Compound  Space group  System  Method  Al-F bond distance at the defect in the 64-site cell with one k-point [Å]
diamond-cubic Ge  Fd-3m  Al on Ge's site next to interstitial F, at the measured lattice, charge -2, C3v symmetry  RPBE  1.817